K3Cl2Br in P-3m1 / CHGNet 0.3.0 (machine-learned potential) / lowest ω$_{opt}$(Γ) (< 0 if imaginary): 46.96 cm^-1
LaSc2S4I in P4/mmm / LDA / electron effective mass m*: 0.71 m_0
NiMn$_{2}$S$_{2}$Se in P3m1, #156, -2% biaxial strain in the (11-20) plane / PBEsol / a: 3.454 angstrom / lattice constant c: 8.387 angstrom / density: 5.870 g/cc / average nearest-neighbor distance: 2.369 angstrom / minimum first-shell coordination distance d$_{min}$ of Ni: 2.245 angstrom / longest Ni bond length in the first coordination shell: 2.257 angstrom
ordered Rb$_{0.5}$K$_{0.5}$CaF$_{3}$ in Fm$\bar{3}$m, #225 / r²SCAN (remark: doubtful) / hole effective mass m$_{h}$* harmonically averaged over directions: 3.709 m_0